DFT results

| crystal | symmetry | system | functional | remark | frequency below which phonons contribute 50% of κ_L [THz] | MFP at the 50% point of the phonon thermal conductivity accumulation function [nm] |
|---|---|---|---|---|---|---|
| α-Al2O3 | R-3c | Mg-for-Al substitution, charge state -1, free-carrier scattering neglected, defect concentration 1 × 10²⁰ cm⁻³, T = 300 K, RTA | HSE06 (partly with r2SCAN force constants) + T-matrix and Boltzmann transport | the same calculation in r2SCAN missed its lab check on dopants that give free carriers; the defect's scattering is probably a little low | 4.8 | 52 |